| Compound | Space group | Case | Method | Remark | Result |
|---|---|---|---|---|---|
| Hf/N-terminated HfN(100) with additional Hf adatoms on top | - | supercell area of 1.03 nm² | rev-vdW-DF2 | not checked against measurements; lies above a mixture of thinner and denser layers in rev-vdW-DF2; the program warned about an electronic state | adlayer formation energy per adsorbate at 1.9/nm², with bulk Hf as the reference state 1.48 eV; adlayer formation energy per adsorbate at 3.9/nm², with bulk Hf as the reference state 0.92 eV; adlayer formation energy per adsorbate at 5.8/nm², with bulk Hf as the reference state 0.63 eV; adlayer formation energy per adsorbate at 6.8/nm², with bulk Hf as the reference state 0.54 eV; adlayer formation energy per adsorbate at 7.8/nm², with bulk Hf as the reference state 0.36 eV; adlayer formation energy per adsorbate at 8.8/nm², with bulk Hf as the reference state 0.22 eV |
| Re2N | P63/mmc | r2SCAN structure | HSE06 + Boltzmann transport with a constant mean free path | not checked against measurements | transverse orbital magnetoresistance ratio averaged over three axes for field times mean free path of 100 T nm 0.79 %; transverse orbital magnetoresistance ratio averaged over three axes for field times mean free path of 1000 T nm 20 %; orbital magnetoresistance with field parallel to current (average of three axes, B times mean free path = 100 T nm) 0.17 %; orbital magnetoresistance with field parallel to current (average of three axes, B times mean free path = 1000 T nm) 2.2 % |
| the reaction Si2H6* + Cl* → SiH3SiH2* + HCl* on Ru/Si-terminated CsCl-type RuSi(110) | - | - | RPBE//rev-vdW-DF2 | not checked against measurements; an adsorbate has partly split; a bond is so stretched that an adsorbate may be little more than its pieces | energy change of the surface reaction, each species adsorbed on its own 0.73 eV |
| amorphous In-Ga-O with In:Ga = 1:1 | - | O atom (bonded to 1 In and 2 Ga; 3.70 Å from the defect) at an O vacancy holding one H (charge +1; as H on metal; the missing O was bonded to 2 In and 1 Ga; nearest metals In at 1.8 Å, In at 2.0 Å, Ga at 2.8 Å, In at 3.6 Å and Ga at 3.7 Å) | HSE06 on r²SCAN geometries | such values missed their lab check; a learned potential made the glass; includes a lasting rearrangement of the glass | ¹⁷O quadrupole coupling constant (C_Q) 4.92 MHz |
| anatase TiO2 with 1 Gd for Ti and 1 Ta for Ti in 8 formula units | - | lowest arrangement found, stress-free | LDA | the same calculation in r2SCAN+rVV10 missed its lab check; these methods wrongly put other TiO2 phases below rutile | total-energy difference (this phase minus rutile) -53.6 meV per formula unit |
| CHOH(ads) on Si-terminated WSi2(112), tetragonal phase | - | - | rev-vdW-DF2 | the surface itself rearranges | net atoms-in-molecules (AIM) charge of the adsorbate -1.07 e; adsorption-induced work function change at a coverage of one adsorbate per 1.24 nm² 0.03 eV; highest harmonic vibrational frequency of the adsorbate 3436 cm-1 |
| TiN | Fm-3m | (332) surface, unreconstructed, vicinal to N-ended (111), lowest-energy edge termination in PBEsol at midway chemical potentials, whose least coordinated atom is N with 3 neighbours, with 0.67 fewer N atoms per period than the crystal and its terraces would have | LDA on rescaled PBEsol geometries | not checked against measurements | γ_surf (chemical potentials midway between the pure elements' limits) 3.85 J/m² |
| tetragonal (P42/nmc) Hf0.5Zr0.5O2 with Ba on 3.12% of the cation sites and compensating vacancies on 1.56% of the O sites | - | stress-free, one quasi-random Zr16Hf15BaO63 cell | r²SCAN+rVV10 | this method missed its lab check; the tetragonal cell is distorted, and is tetragonal only on average | tr(ε^S)/3 (static, relative) 31.7; ε_min^S (static, smallest principal value) 25.6; intermediate principal clamped static permittivity ε^S 31.9; ε_max^S (static, largest principal value) 37.6 |
| the reactant complex of the gas-phase ligand exchange In(CH3)3 + SiH3N(CH3)2 → In(N(CH3)2)(CH3)2 + SiH3CH3 | - | singlet | PW6B95-D3(BJ)//ωB97X-D3(BJ) | not checked against measurements | relative enthalpy at 298 K (vs. separated reactants) -54.4 kJ/mol |
| Cl-covered Ge(001)-2×1 | - | reaction GeH2(g) + Cl* → GeH2Cl* (insertion in a surface bond) at a surface Ge atom, 2.56 nm² cell | RPBE//r²SCAN+rVV10 | not checked against measurements; a barrierless path may exist; a lower path may exist | E_a (relative to the adsorbed state) 0.02 eV; TS energy vs. separated reactants 0.11 eV; activation energy of the reverse reaction 1.71 eV; maximum uphill energy along the reaction pathway, from any state to any later one 0.11 eV |
| amorphous indium gallium zinc oxide with an atomic ratio of In:Ga:Zn = 3:1:2 | - | O atom (bonded to 1 In and 3 Zn; to 1 In and 4 Zn without the defect; 2.88 Å from the defect) at an O vacancy holding one H (charge +1; as H on metal; the missing O was bonded to 2 In, 1 Ga and 1 Zn; nearest metals In at 2.0 Å, In at 2.2 Å, Ga at 2.3 Å, Zn at 2.9 Å and Ga at 3.3 Å) | HSE06 on r²SCAN geometries | such values missed their lab check; a learned potential made the glass | ¹⁷O quadrupole coupling constant (C_Q) 1.81 MHz |
| gas-phase dissociation SnMe3(NSi2H6) → SnMe3 + NSi2H6 | - | - | ωB97M-V//ωB97X-D3(BJ) | not checked against measurements | BDE at 0 K 3.77 eV |
| SiBr2CH3 adsorbed on Si-terminated tetragonal MoSi2(112) | - | - | RPBE//rev-vdW-DF2 | the same calculation in rev-vdW-DF2 missed its lab check; some starts fell apart, so it may be short-lived | formation energy relative to CH4(g), SiH4(g), HBr(g) and H2(g) -1.65 eV |
| polar orthorhombic (Pca21) Hf0.5Zr0.5O2 with Gd on 6.25% of the cation sites and compensating vacancies on 1.56% of the O sites | - | ε = -1% (biaxial), (111) film, Hf15Zr15Gd2O63 SQS supercell, uniform P reversal, oxygen moving across the cation planes via a Pbcm structure | LDA | the same calculation in r2SCAN+rVV10 missed its lab check; real films switch at far lower fields | intrinsic coercive field from the maximum slope of the switching path, forward 17.3 MV/cm; intrinsic E_c from the steepest slope of the path (backward) 16.3 MV/cm |
| the reaction CH3CHOH* → CH2CHOH* + H* on Rh(111) | - | - | harmonic transition-state theory on RPBE//rev-vdW-DF2 | - | log10 of the forward rate constant in s⁻¹ at 200 °C 6.2; log10 of the forward rate constant in s⁻¹ at 300 °C 7.3; log10 of the forward rate constant in s⁻¹ at 400 °C 8.1; log10 of the site-normalized backward rate constant in s⁻¹ at unit coverages, 300 °C 7.2 |
| monoclinic P21/c HfO2 co-doped with Al (6.25%) and Nb (6.25%) on the cation sublattice | - | coherent with the (001) plane of the polar phase at +2% biaxial strain, in its own most stable orientation, one SQS supercell (Hf28Al2Nb2O64) | r²SCAN+rVV10 | - | effective coordination number of aluminum 5.3; average bond length of Al 1.942 Å; effective coordination number of hafnium 6.6; average bond length of Hf 2.117 Å; effective coordination number of niobium 6.4; average bond length of Nb 2.036 Å |